Computed values

According to r2SCAN+U, Li5Cr2V3O10 (P-1) has a V–O nearest-neighbor distance of 1.92 Å, a Cr–O nearest-neighbor distance of 1.94 Å and a Li–O nearest-neighbor distance of 1.98 Å.
At the r2SCAN meta-GGA level, Lu(CO3)(OH) (P2_12_12_1) shows a hole effective mass along [100] of 1.9 mₑ and a hole mass along the b-axis of 5.3 mₑ.